- dissociative electron capture by gaseous GeH3F to give GeH2F + H⁻: CCSD(T)//ωB97X-D3(BJ) (remark: not checked against measurements) 0 K thermochemical threshold energy 2.91 eV
- La,Gd-codoped polar orthorhombic (Pca2_1) HfO2 with La on 6.25% and Gd on 6.25% of the cation sites and compensating vacancies on 3.12% of the O sites, fully relaxed at zero stress, one Hf28La2Gd2O62 special quasirandom structure, uniform switching path that exchanges the polar and spacer layers: DFT (r2SCAN) (remark: not checked against measurements; includes an atom's hop to another site) ferroelectric switching barrier 61.6 meV per formula unit, end-point energy difference of the switching path (final minus initial) at fixed dopant arrangement 38.0 meV per formula unit, spontaneous polarisation along c, taken as half the switched charge 42.5 μC cm⁻²
- wurtzite-phase Al0.67Sc0.33N (0001) layer between two grounded Ti-terminated TiN (111) contacts, 8 cation planes thick, ordered alloy with zigzag chains of the rarer cation, rock-salt TiN strained to fit the film, abrupt single-domain model, with 1/3 N removed for each outermost cation at its top interface, polarized away from the top interface: r2SCAN+rVV10 (remark: not checked against measurements) mean out-of-plane polar cation–anion displacement δz in the bulk crystal 0.50 Å
- amorphous Si3N4 with areal densities of 4.3 × 10¹⁴ NH2/cm² and 4.3 × 10¹⁴ NH/cm², C atom (bonded to 2 H, C and Ga; one of 3 alike) of intact adsorbed GaEt3, areal coverage of 0.86 per square nanometer: r2SCAN+rVV10 (remark: one small patch, and a learned potential made the glass; the surface is metastable, as it has a lower form) bond length d(C-H) 1.10 Å, bonded C–C distance 1.53 Å, bond length d(C-Ga) 2.00 Å, vertical distance above the highest heavy atom of the adsorbate-free surface 0.3 Å